DFT results

| crystal | symmetry | system | method | remark | result |
|---|---|---|---|---|---|
| MgCoO2 | P3m1 | - | PBEsol | - | ΔEf -1.58 eV per atom |
| KLaRu2O6 | Amm2 | - | HSE06 | - | calculated band gap 0.00 eV |
| RbBr | F-43m | - | PBE | doubtful: it includes the strain energy of another functional's geometry | relative energy (rocksalt phase = 0) 89.08 meV/atom |
| W6ZnSiTe6 | P-6 | - | PBE | - | mass density 9.711 g/cm^3; mean distance to the closest neighbouring atom 2.839 Å; unit-cell edge length a 9.180 Å; lattice parameter c 4.597 Å; average nearest-neighbor distance at the 6-coordinate Te site 3.029 Å |
| LaB6 | Pm-3m | +1.5% biaxial strain in the (001) plane | vdW-DF-cx | - | electronic DOS in a window of about ±0.2 eV centered on the Fermi energy 0.133 states/eV per atom |
| BiSbSeTe2 | Cm | +4.5% biaxial strain in the (001) plane | PBEsol+D3 | - | calculated band gap 0.29 eV |
| Zr4GeSb7 | Pm | +0.8% biaxial strain in the (001) plane | PBEsol | - | cell volume per atom 23.0 Å³ per atom |
| CuAu-ordered In0.5Ga0.5Sb | - | - | PBEsol | without LO-TO splitting | highest phonon wavenumber at q = 0 (without LO–TO splitting) 200 cm^-1 |
| ordered TiNCl0.5Br0.5 | Pmm2 | +0.75% biaxial strain in the (001) plane | MACE-MPA-0+D3(BJ) (machine-learned potential) | without LO-TO splitting | highest phonon wavenumber at q = 0 (without LO–TO splitting) 569 cm^-1 |
| ordered Mg0.5Cd0.25Zn0.25S | R-3m | - | PBE | doubtful | hole conductivity effective mass (directional harmonic mean) 1.074 m_e |
| Al3PAs2 | Imm2 | - | MACE-MPA-0 (machine-learned potential) | without LO-TO splitting | highest phonon wavenumber at q = 0 (without LO–TO splitting) 391 cm^-1 |
| HfTiO4 | P-421m | - | GLLB-SC | doubtful | CBM effective mass 5.29 m_e |